Simulation summary

Compound & Symmetry & Case & Method & Remark & Result \\
\hline
water-induced Mo–O bond scission in aqueous MoO2(OH)-OMoO2OH (a molecular model of MoO3) & - & neat H₂O, hydrolytic route, 2 added explicit H₂O & LC-ωPBE-D3(BJ)/SMD//B3LYP-D4 & this method missed its lab check; the metal has fewer neighbors than in many solids, so may react far more easily than its film; the metal may hold too few waters; ωB97M-V's barriers on metals are below measured ones; forms with a further bridge, which can be much lower, were left out & Gibbs energy barrier at 25 °C (largest rise from the reactants or any minimum reached first) 41.4 kJ/mol; log10 of the Eyring rate per bond in s⁻¹ (25 °C, in pure water) 5.5 \\
diamond-cubic Ge & Fd-3m & substitutional C dopant complexed with a substitutional Si dopant, experimental lattice constants, q = 0, C_3v point group & HSE06 & - & bond length Si-C (at the defect, 64-site cell, one k-point) 1.989 Å \\
O vacancy near the interface of Hf0.5Zr0.5O2/SiO2 on Si(001) & - & 2.1 Å into the amorphous SiO2 from interface 2, the first interface of SiO2 with Hf0.5Zr0.5O2, at a site bonded to 2 Si & TASK & one site in one model; one charge is only metastable; includes a wider rearrangement of the stack; the same calculation in HSE06 missed its lab check & transition level above valence band of Si (+2/0) -0.29 eV \\
(111) surface of TiN with every site of the next N layer taken by NH & - & band of the antisymmetric Ti-N stretch of N bonded to Mo and three Ti (mixed with the antisymmetric Ti-N stretch of NH bonded to three Ti; Mo-Cl stretch of Cl bonded to Mo; one mode per cell) at the reacting site after the step N-H* + MoO2Cl2 → N-MoO2Cl* + HCl, in-plane cell area of 0.9 nm² & rev-vdW-DF2 & such values missed their lab check in r2SCAN+rVV10; an idealized termination; the product may have lower forms; less sure, as it couples to atoms that were held & harmonic wavenumber 396 cm-1 \\
a-In–Ga–Zn–O with cation ratio In:Ga:Zn = 2:1:3 & - & O atom (bonded to 2 In, 1 Ga and 1 Zn; 3.72 Å from the defect) at interstitial H (charge -1; as a hydroxyl; nearest metals In at 2.5 Å, In at 2.5 Å, Zn at 2.9 Å, In at 2.9 Å and Zn at 3.0 Å) & LAK on r2SCAN geometries & such values missed their lab check; a learned potential made the glass; metals trap two of the electrons, and in HSE06 such forms are almost never as stable as charge +1; includes a lasting rearrangement of the glass & quadrupole coupling C_Q of ¹⁷O -2.09 MHz \\
β-Si3N4(0001) covered with NH2 (6.0 nm⁻²) and NH (6.0 nm⁻²) & - & band of the symmetric Si-N stretch of NH bonded to two Si (mixed with the motion of the slab's own bonds; bend of SiH bonded to two Cl and N; one mode per cell) at the reacting site after the step N-H* + SiHCl3 → N-SiHCl2* + HCl, in-plane cell area of 1.5 nm² & PBEsol & not checked against measurements; the product may have lower forms; less sure, as it couples to atoms that were held; rough, from few k-points & infrared intensity (per cell, summed over both in-plane directions) 93 km/mol \\
Ag(111) + 1.2 O/nm² (adsorbed on the bare surface) & - & reaction H2O(g) → O(surface) + H2(g), surface area of 0.86 nm² per cell & rev-vdW-DF2//r2SCAN+rVV10 & r2SCAN+rVV10 missed its lab check & mean reaction energy (from zero up to this coverage) 1.91 eV \\
WC & P-6m2 & WC-type structure, in tension along [0001], other stresses relaxed & PBEsol & past the first instability in r2SCAN & true tensile stress (at 30% tensile strain) 109.5 GPa; true tensile stress (at 32.5% tensile strain) 108.3 GPa; true tensile stress (at 35% tensile strain) 106.0 GPa \\
oxygen interstitial (O_i) in the vicinity of the SiO2–4H-SiC(11-20) interface & - & depth 3.5 Å in amorphous SiO2 measured from interface 1, bonds to 1 O and 1 Si in the +1 charge state and to 2 Si in the -2 state & TASK & one site in one model; shallow levels aren't counted; its depth differs with its charge & stable charge with the Fermi level at the VBM of 4H-SiC 0.00 e; stable charge with the Fermi level at the CBM of 4H-SiC -2 e \\
wurtzite GaN & - & Ge substitutional on Ga complexed with an interstitial F atom, charge +1, spin 1/2, about C1 symmetry, nucleus: Ga with 4 N at 1.89 to 1.95 Å, 1.89 Å from the atom with the most spin & HSE06 & this charge is never the stable one; the isotropic part lacks core polarization & principal ⁶⁹Ga hyperfine value (smallest in size) -101 MHz; principal ⁶⁹Ga hyperfine value (middle in size) -107 MHz; principal ⁶⁹Ga hyperfine value (largest in size) -108 MHz \\
amorphous In-Zn oxide (In:Zn = 5:1) & - & In atom (bonded to 5 O; 3.53 Å from the defect) at interstitial H (charge -1; as H on metal; nearest metals In at 1.8 Å, In at 1.9 Å, Zn at 2.2 Å, Zn at 3.5 Å and In at 3.5 Å) & LAK on r2SCAN geometries & such values missed their lab check, which had only other elements; a learned potential made the glass; usually not the lowest form at this charge; the sign means little, as η is near 1 & quadrupole coupling C_Q of ¹¹⁵In -119 MHz \\
Si dangling bond (backed by three O) with Sb in place of the Si near the interface of SiO2 on Si0.75Ge0.25(001) strained to Si & - & depth in a-SiO2 = 3.6 Å, relative to interface 2 & r²SCAN & one site in one model; shallow levels aren't counted & stable charge across the gap of Si0.75Ge0.25 0.00 e \\
amorphous In-Ga oxide (In:Ga = 1:2) & - & In atom (bonded to 6 O; 3.98 Å from the defect) at interstitial H (charge +1; as a hydroxyl; nearest metals Ga at 2.5 Å, In at 2.6 Å, Ga at 2.7 Å, Ga at 2.8 Å and In at 3.2 Å) & HSE06 on r2SCAN geometries & such values missed their lab check, which had only other elements; a learned potential made the glass & quadrupole coupling C_Q of ¹¹⁵In 371 MHz \\
reaction 19/16 Mo5Si3(s) + MoCl5(g) → 37/16 Mo3Si(s) + 5/4 SiCl4(g) & - & - & rev-vdW-DF2 & this method missed its lab check, putting depositions too far uphill & electronic reaction energy -2.27 eV; reaction free energy with each gas at 1 bar (200 °C) -2.26 eV; reaction free energy with each gas at 1 bar (300 °C) -2.26 eV; reaction free energy with each gas at 1 bar (400 °C) -2.26 eV \\
zincite (ZnO) & - & Ag substitutional on Zn complexed with an Al substitutional on Zn, charge 0, atom: O with 1 Al at 1.74 Å, 2 Zn at 1.97 to 1.98 Å and 1 Ag at 2.37 Å, 1.7 Å from the defect & r2SCAN ΔSCF & such values missed their lab check & core-level O 1s binding-energy shift (relative to the perfect crystal) 0.03 eV; initial-state part of the O 1s shift (relative to the perfect crystal) -0.20 eV; final-state (screening) part of the O 1s shift (relative to the perfect crystal) 0.23 eV \\
HfSiO4 & I41/amd & B substitutional on Si complexed with a Ti substitutional on Hf, charge -1, C2v symmetry, local vibrational mode: the 4th highest of 4, mostly of atoms other than the defect's B, in a phonon gap & r²SCAN & its lab check passed, but had no case like this & isotope shift of the harmonic wavenumber (¹⁰B in place of ¹¹B at the defect's B) 1.2 cm-1 \\
a single Y adatom on bare MgO(100) & - & - & r2SCAN+rVV10 & - & distance to the nearest O atom (at the easiest hop's saddle) 2.58 Å; height above the clean surface's outermost atom (at the easiest hop's saddle) 2.31 Å; Bader charge (at the easiest hop's saddle) 0.19 e; magnitude of its Hirshfeld spin moment (at the easiest hop's saddle) 0.77 μB \\
beta-Ga2O3 & - & S substitutional on O, threefold O site, two Ga_oct nearest neighbors, charge +2, off-center S relaxation & r²SCAN & - & distance from S to O (the nearest O among the neighbors of S and of its starting site) 1.68 Å; stretching force constant between S and O (the nearest O among the neighbors of S and of its starting site) 17.8 eV/Å²; distance from S to Ga (the nearest Ga among the neighbors of S and of its starting site) 2.25 Å; stretching force constant between S and Ga (the nearest Ga among the neighbors of S and of its starting site) 9.3 eV/Å²; distance from S to Ga (the 2nd nearest Ga among the neighbors of S and of its starting site) 2.36 Å; stretching force constant between S and Ga (the 2nd nearest Ga among the neighbors of S and of its starting site) 5.9 eV/Å² \\
bare Pt(111) & - & Al atom (in C2H5Al; bonded to C, and to 3 Pt of the surface) of reacted AlEt3 (split into C2H5Al (on Pt) and 2 × C2H5 (on Pt)), coverage 0.94 per nm² & RPBE ΔSCF on r2SCAN+rVV10 geometries & not checked against measurements; other products may be lower & core-level Al 2p3/2 binding-energy shift (relative to Al bonded to 3 C in gaseous AlEt3, after adding the adsorbate-free surface's work function) -0.96 eV \\
amorphous In-Ga oxide (In:Ga = 2:1) & - & Ga atom (bonded to 6 O; 2.40 Å from the defect) at interstitial H (charge +1; as a hydroxyl; nearest metals Ga at 2.4 Å, Ga at 2.4 Å, Ga at 2.4 Å, In at 2.8 Å and In at 2.9 Å) & r²SCAN & such values missed their lab check; a learned potential made the glass & quadrupole coupling C_Q of ⁷¹Ga 11.6 MHz; field-gradient asymmetry η 0.42 \\
near-interface Ga dangling bond with three As back-bonds at Al2O3/In0.5Ga0.5As(110) & - & 1.2 Å into the In0.5Ga0.5As from interface 1, the upper (110) face of In0.5Ga0.5As against Al2O3, total charge +1, reaction: Ga-H + H in a bond of the channel → bare Ga + H2 & r2SCAN + transition-state theory with a kT/h prefactor & one path at one site in one model; the bonds that change differ from those named; the reactants have a lower arrangement; not checked against measurements & log10 of the zero-point-corrected forward rate per second (at 125 °C) 4.7; log10 of the zero-point-corrected forward rate per second (at 400 °C) 8.3 \\
a-In–Ga–Zn–O with cation ratio In:Ga:Zn = 1:2:1 & - & O atom (bonded to 2 Ga and 1 Zn at 1.82 to 1.95 Å), defect-free quenched configuration #7 & LAK on r2SCAN geometries & such values missed their lab check; a learned potential made the glass & quadrupole coupling C_Q of ¹⁷O -4.65 MHz \\
monoclinic HfO2 & - & In substitutional on Hf complexed with an interstitial Li atom, charge -1, spin 1/2, about C1 symmetry, nucleus: Hf with 7 O at 2.04 to 2.24 Å, 3.6 Å from the atom with the most spin & HSE06 & hardly checked against measurements for such a metal; this charge is never the stable one; the orbital term is left out, and may be large; the isotropic part lacks core polarization & isotropic ¹⁷⁷Hf hyperfine coupling a 9.88 MHz; axial ¹⁷⁷Hf hyperfine coupling b (A∥ = a + 2b) -0.34 MHz \\
initially bare Si0.5Ge0.5(100)-p(2×2) with buckled dimers after adsorption of 13.1 F per nm² & - & reaction 1/2 F2(g) → F(surface), surface area of 1.23 nm² per cell & RPBE//r2SCAN+rVV10 & r2SCAN+rVV10 missed its lab check on metals; a rebuilt layer, which a real surface needn't reach; one random arrangement of the alloy & mean reaction energy (from 9.8 per nm² up to this coverage) -3.97 eV \\
O dangling bond (backed by one Al and one H) with added H near the interface of amorphous Al2O3 on monolayer WSe2 & - & depth in a-Al2O3 = 1.9 Å, relative to interface 2 & HSE06+D3(BJ) & one site in one model; includes a wider rearrangement of the stack; a lower structure may be missing; not checked against measurements & binding energy (positive if bound) relative to a free H atom (Fermi level at the VBM of monolayer WSe2) 3.92 eV; binding energy (positive if bound) relative to a free H atom (Fermi level at mid-gap of monolayer WSe2) 3.04 eV; binding energy (positive if bound) relative to a free H atom (Fermi level at the CBM of monolayer WSe2) 2.17 eV \\
reaction Rh(C2H4)2(acac)* → Rh(C2H4)(acac)* + C2H4* on Rh(111) precovered with 1.3 acac per nm² & - & 1.57 nm² cell, acac: acetylacetonate & RPBE//rev-vdW-DF2 & DFT didn't follow the whole path; the clean surface's value is doubtful; it binds differently on the clean surface & energy of the transition state less that on the clean surface, both relative to the gas 0.66 eV \\
the reaction Ru(Me-amd)2(CO)2* → Ru(CH3NC(CH3)NCH2)(Me-amd)(CO)2* + H* on Ru(0001) precovered with 5.0 O per nm² & - & 1.59 nm² cell, Me-amd: N,N'-dimethylacetamidinate & harmonic transition-state theory on RPBE//rev-vdW-DF2 & may be too fast, as any rise to the separated fragments isn't counted; the reactant is unbound in this method, so this means little & log10 of the forward rate constant in s⁻¹ (200 °C) 7.6; log10 of the forward rate constant in s⁻¹ (300 °C) 8.6; log10 of the forward rate constant in s⁻¹ (400 °C) 9.2 \\
alpha-AlF3 & - & Re substitutional on Al & r²SCAN & this charge state isn't settled & distance from the Re atom to its nearest neighbour, F (charge +3) 1.83 Å; displacement of the Re atom from the lattice site (charge +3) 0.00 Å; distance from the Re atom to its nearest neighbour, F (charge +2) 1.89 Å; displacement of the Re atom from the lattice site (charge +2) 0.01 Å; distance from the Re atom to its nearest neighbour, F (charge +1) 1.95 Å; displacement of the Re atom from the lattice site (charge +1) 0.00 Å \\
O-vacancy defect near the HfO2(100) (orthorhombic)/Al2O3 (amorphous) interface & - & distance to interface 2 = 0.1 Å, in a-Al2O3, nearest neighbors 2 × Al, 2 × Hf & r²SCAN & one site in one model; a lower structure may be missing; the same calculation in HSE06 missed its lab check & transition level above valence band of orthorhombic HfO2 (+2/0) 3.48 eV \\
antipolar orthorhombic (Pbca) ZrO2 with Sc on 12.5% of the cation sites and compensating vacancies on 3.12% of the O sites & - & clamped to the polar phase's (001) plane at 0% biaxial strain, in its own lowest orientation, one quasi-random Zr28Sc4O62 cell & r²SCAN & not checked against measurements & shortest edge of the pseudocubic cell 5.074 Å; middle edge of the pseudocubic cell 5.109 Å; longest edge of the pseudocubic cell 5.251 Å \\
HBr/Si(111)-(2×2) (adatoms plus rest atoms) at 3.9 HBr nm⁻², from the clean surface & - & surface area of 1.53 nm² per cell & r2SCAN+rVV10 & a rebuilt layer, which a real surface needn't reach & mean Bader charge (added Br bonded to 1 Si) -0.69 e; mean Br-Si bond length (added Br bonded to 1 Si) 2.249 Å \\
tetragonal GeO2 & - & Fe substitutional on Ge, charge -1, spin 5/2, about D2h symmetry, nucleus: Ge with 6 O at 1.83 to 1.92 Å, 3.44 Å from the atom with the most spin, mean of 4 alike & HSE06 & the isotropic part lacks core polarization & principal ⁷³Ge hyperfine value (smallest in size) -0.48 MHz; principal ⁷³Ge hyperfine value (middle in size) -0.52 MHz; principal ⁷³Ge hyperfine value (largest in size) -0.79 MHz \\